formula & symmetry & case & method & remark & result \\
\hline
C$_{10}$H$_9$BrClNO$_2$ & P2$_1$ & external pressure of 8 GPa & HSE06+D3 & - & calculated E$_{gap}$ 4.6 eV \\
SnC$_2$N$_4$ & Pn$\bar{3}$m & - & WC & without LO-TO splitting & highest optical phonon frequency at Γ 2398 cm⁻¹ \\
Bi$_2$YInO$_6$ & Pc & +2.4% biaxial strain in (001), no Poisson relaxation & DFT (r2SCAN) & - & E$_{strain}$ 12.68 meV/atom; mean in-plane stress σ$_∥$ (positive = tensile) 5.788 GPa \\
Ge$_3$Si$_2$ & Imma & - & hybrid DFT (HSE06) & doubtful: it includes the strain energy of another functional's geometry & formation energy 0.0 eV atom⁻¹ \\
ZnGa$_2$SnO$_6$ & P$\bar{6}$m2 & - & rev-vdW-DF2 & - & average volume per atom 12 Å^3/atom \\
Ti3Sn & Pm-3m & -1.2% biaxial strain in the (110) plane & r²SCAN+SOC & - & density of states within about 0.2 eV of the Fermi energy 1.212 states/eV per atom; E$_{strain}$ 4.126 meV/atom; mean in-plane stress σ$_∥$ (positive = tensile) -3.112 GPa \\
W$_3$VSe$_3$Te$_5$ & P3m1 & - & r²SCAN+rVV10 & - & average volume per atom 24 Å^3/atom \\
Ru2CuAl6 & C2/m & +1.2% uniaxial strain along [100] & AM05 & - & density of states within about 0.2 eV of the Fermi energy 0.212 states/eV per atom \\
Ti$_5$Mo$_3$ & P4/mmm & under uniaxial strain of -1.5% in the [001] direction & DFT (r2SCAN) & - & average volume per atom 16 Å^3/atom \\
YPd$_2$Sn$_2$ & I4/mmm & same cell size and shape as YPd$_2$Ge$_2$ & AM05 & - & density of states within about 0.2 eV of the Fermi energy 0.431 states/eV per atom \\
AgSnBi & P4/nmm & - & DFT (r2SCAN) & - & average volume per atom 27 Å^3/atom \\
Be$_2$ZnCd$_5$S$_8$ & C2 & - & hybrid DFT (HSE06) & - & calculated E$_g$^dir 2.876 eV \\
TaW$_3$S$_5$Te$_3$ & P3m1 & (0001) biaxial strain, ε = -2.25% & DFT (r2SCAN) & - & density of states within about 0.4 eV of the Fermi energy 0.221 states/eV per atom \\
C$_7$H$_{10}$O$_5$ & P2$_1$ & external pressure of 3 GPa & PET-OMAD-S+D3(BJ) (machine-learned potential) & without LO-TO splitting & highest optical phonon frequency at Γ 3092 cm⁻¹ \\
AsO$_2$ & Pmna & external pressure of 1.5 GPa & r²SCAN+D4 & - & density of states within about 0.4 eV of the Fermi energy 0.021 states/eV per atom \\
ZrNb$_2$Pt & Ama2 & - & r²SCAN-L & - & density of states within about 0.2 eV of the Fermi energy 0.674 states/eV per atom \\